a •N≡Ga2Al dangling bond with an added H, near the interface of Si3N4 on polar-face Al0.25Ga0.75N (1.0 Å into the Al0.25Ga0.75N from interface 2, the N face, (000-1), of Al0.25Ga0.75N against Si3N4) was studied in HISS (remark: one site in one model; shallow levels aren't counted; a lower structure may be missing; a form with H as a separate proton is probably lower), where its charge state stable throughout the band gap of Al0.25Ga0.75N equals 0.00 e.
Within LAK on r2SCAN geometries, a Ga atom (bonded to 4 O at 1.85 to 1.93 Å) in amorphous Ga-Zn-O with Ga:Zn = 1:1 (defect-free, quenched sample 4) (remark: such values missed their lab check; a learned potential made the glass; the sign means little, as η is near 1) is found to have a ⁷¹Ga C_Q of 18.0 MHz.
The band of the Al-O stretch of OH bonded to two Al and Hf (mixed with the Hf-O stretch of OH bonded to Hf; one mode per cell) at the reacting site after the step O-HfCl3* + H2O → O-HfCl2(OH)* + HCl (earlier: HfCl4 binds at O-H and loses Cl as HCl) on hydroxylated α-Al2O3(0001) slab bearing 15.3 bridging OH per square nanometer of surface (1.4 nm² cell) was studied in DFT (PBEsol) (remark: not checked against measurements; the product may have lower forms; less sure, as it couples to atoms that were held; rough, from few k-points), where its infrared intensity per cell, sum of the two in-plane polarizations equals 400 km/mol.
Within G0W0@ωB97X-D3(BJ)//ωB97X-D3(BJ), gaseous CrBr4 (name: chromium tetrabromide) (remark: not checked against measurements) is found to have a binding energy of occupied level 1 counted down from the HOMO, degenerate levels counted once of 10.2 eV, a binding energy of occupied level 2 counted down from the HOMO, degenerate levels counted once of 10.7 eV, a binding energy of occupied level 3 counted down from the HOMO, degenerate levels counted once of 11.9 eV, a binding energy of occupied level 4 counted down from the HOMO, degenerate levels counted once of 12.0 eV, a binding energy of occupied level 5 counted down from the HOMO, degenerate levels counted once of 12.0 eV and a binding energy of occupied level 6 counted down from the HOMO, degenerate levels counted once of 12.6 eV.